compound, case, theory, remark, stable charge from the valence band maximum to the conduction band minimum of Si0.75Ge0.25 [e]
Ga on Si's site near the interface of pseudomorphic Si0.75Ge0.25 on Si(001), "2.0 Å into the Si from interface 1, at a site bonded to 4 Si", TASK, one site in one model; shallow levels aren't counted, -1